[DFT (r2SCAN)] Cu substitution for Al at the coincidence-lattice interface between RhAl(110) and O-terminated α-quartz SiO2(0001), lowest-energy site, one solute atom per 1.25 nm², 10:6 surface unit cell match, twist angle 0°, SiO2 strain 0.9% and -1.1% (remark: an idealized interface, with no sites tried inside the SiO2; the partner has distorted): shortest Cu-Rh distance from the solute = 2.49 Å, shortest Cu-Al distance from the solute = 2.87 Å, Bader charge of the Cu solute = 0.15 e, Hirshfeld magnetic moment of the Cu solute = 0.00 μB, Voronoi volume of the Cu solute = 13.1 Å³